Simulation summary

rVV10 predicts that W3VSe4Te4 (space group Pmm2) (remark: without LO-TO splitting) has a highest zone-center phonon of 292 cm⁻¹.